First-principles data

With RPBE on r²SCAN geometries, we obtain for substitutional Sb on the Ru site in amorphous Ru<sub>50</sub>Zr<sub>50</sub> (site-averaged) (remark: the same calculation in r2SCAN missed its lab check; a learned potential made the glass; some hops differ from the host atom's; sites were chosen for an easy hop of the host's atom) an activation energy of the vacancy hop relative to that of Ru itself (difference in barriers minus vacancy binding) of -0.26 eV.
With RPBE on r²SCAN geometries, we obtain for substitutional Ta on the Ru site in amorphous Ru<sub>70</sub>Ta<sub>30</sub> (site-averaged) (remark: the same calculation in r2SCAN missed its lab check; a learned potential made the glass; only 1 site gave a value; sites were chosen for an easy hop of the host's atom) an activation energy of the vacancy hop relative to that of Ru itself (difference in barriers minus vacancy binding) of -0.35 eV.
Calculations on substitutional Li on the Ru site in amorphous Ru<sub>70</sub>Ta<sub>30</sub> (site-averaged) with RPBE on r²SCAN geometries (remark: the same calculation in r2SCAN missed its lab check; a learned potential made the glass; only 2 sites gave a value; sites were chosen for an easy hop of the host's atom) yield an activation energy of the vacancy hop relative to that of Ru itself (difference in barriers minus vacancy binding) of -0.43 eV.